1. monoclinic Cs₂Y₂PaSe₆ in C2/m: r²SCAN+rVV10 shifted to the HSE06 gap refractive index in the long-wavelength limit 2.15, high-frequency relative permittivity 4.64, 589 nm refractive index 2.34, double refraction at long wavelengths 0.130, Δn at 589 nm 0.279, energy at which direct absorption first reaches 1 per micrometre 2.15 eV
2. BaAt2·2H2O in C2/c: r²SCAN shifted to the HSE06 gap with spin–orbit coupling refractive index in the long-wavelength limit 2.04, high-frequency relative permittivity 4.14, 589 nm refractive index 2.14, double refraction at long wavelengths 0.036, Δn at 589 nm 0.022, Abbe number Vd 12
3. tetragonal Ba₅Bi₂OTe in P4/mmm: r²SCAN shifted to the HSE06 gap with spin–orbit coupling refractive index in the long-wavelength limit 3.02, high-frequency relative permittivity 9.11, 589 nm refractive index 2.95, double refraction at long wavelengths 0.185, Δn at 589 nm 0.140, energy at which direct absorption first reaches 1 per micrometre 0.57 eV
4. monoclinic C₄H₂₀I₈N₂O₄Sb₂ in P2₁/c: r²SCAN+rVV10 shifted to the HSE06 gap refractive index in the long-wavelength limit 2.27, high-frequency relative permittivity 5.16, 589 nm refractive index 2.54, double refraction at long wavelengths 0.040, Δn at 589 nm 0.052, energy at which direct absorption first reaches 1 per micrometre 2.64 eV
5. trigonal K₃CaHg₂F₉ in P-3m1: r²SCAN shifted to the HSE06 gap refractive index in the long-wavelength limit 1.51, high-frequency relative permittivity 2.27, 589 nm refractive index 1.52, double refraction at long wavelengths 0.005, Δn at 589 nm 0.006, Abbe number Vd 41
6. trigonal RbNaThCl₆ in P-31c: r²SCAN+rVV10 shifted to the HSE06 gap refractive index in the long-wavelength limit 1.60, high-frequency relative permittivity 2.57, 589 nm refractive index 1.62, double refraction at long wavelengths 0.008, Δn at 589 nm 0.008, Abbe number Vd 46
7. chalcopyrite zinc tin nitride in I-42d: r²SCAN shifted to the HSE06 gap refractive index in the long-wavelength limit 2.60, high-frequency relative permittivity 6.74, 589 nm refractive index 2.59, double refraction at long wavelengths 0.013, Δn at 589 nm 0.011, energy at which direct absorption first reaches 1 per micrometre 1.19 eV
8. Ca2ScVO6 in P21/c: r²SCAN shifted to the HSE06 gap refractive index in the long-wavelength limit 2.32, high-frequency relative permittivity 5.39, 589 nm refractive index 2.48, double refraction at long wavelengths 0.019, Δn at 589 nm 0.029, Abbe number Vd 9.4
9. tetragonal LiCu₂VSe₄ in P-42m: r²SCAN shifted to the HSE06 gap refractive index in the long-wavelength limit 2.55, high-frequency relative permittivity 6.48, 589 nm refractive index 2.97, double refraction at long wavelengths 0.290, Δn at 589 nm 0.468, energy at which direct absorption first reaches 1 per micrometre 2.40 eV
10. trigonal CsTlSnBr₆ in P312: r²SCAN+rVV10 shifted to the HSE06 gap refractive index in the long-wavelength limit 1.82, high-frequency relative permittivity 3.32, 589 nm refractive index 1.89, double refraction at long wavelengths 0.046, Δn at 589 nm 0.062, Abbe number Vd 11
11. CsU2(PO4)3 in P21/c: r²SCAN+U shifted to the HSE06 gap refractive index in the long-wavelength limit 1.66, high-frequency relative permittivity 2.76, 589 nm refractive index 1.68, double refraction at long wavelengths 0.004, Δn at 589 nm 0.005, Abbe number Vd 44
12. K2Bi(CO3)(PO4) in P21/m: r²SCAN shifted to the HSE06 gap with spin–orbit coupling refractive index in the long-wavelength limit 1.68, high-frequency relative permittivity 2.81, 589 nm refractive index 1.71, double refraction at long wavelengths 0.047, Δn at 589 nm 0.055, Abbe number Vd 27
13. Rb3NpSb2Te6 in C2/m: r²SCAN+rVV10 shifted to the HSE06 gap refractive index in the long-wavelength limit 3.02, high-frequency relative permittivity 9.14, 589 nm refractive index 3.87, double refraction at long wavelengths 0.363, Δn at 589 nm 0.977, energy at which direct absorption first reaches 1 per micrometre 2.16 eV
14. monoclinic Na₅RhO₄ in C2/m: r²SCAN shifted to the HSE06 gap refractive index in the long-wavelength limit 1.91, high-frequency relative permittivity 3.64, 589 nm refractive index 2.12, double refraction at long wavelengths 0.277, Δn at 589 nm 0.584, energy at which direct absorption first reaches 1 per micrometre 1.99 eV
15. tetragonal Cs₂NbI₄F₂ in I4/mmm: r²SCAN+rVV10 shifted to the HSE06 gap refractive index in the long-wavelength limit 1.85, high-frequency relative permittivity 3.42, 589 nm refractive index 1.91, double refraction at long wavelengths 0.168, Δn at 589 nm 0.214, energy at which direct absorption first reaches 1 per micrometre 2.95 eV
16. cubic manganese nitrate (Mn(NO₃)₂) in Pa-3: r²SCAN+U shifted to the HSE06 gap refractive index in the long-wavelength limit 1.66, high-frequency relative permittivity 2.76, 589 nm refractive index 1.69, Abbe number Vd 35, energy at which direct absorption first reaches 1 per micrometre 4.68 eV, calculated blueshift of the absorption onset from the bandgap 0.25 eV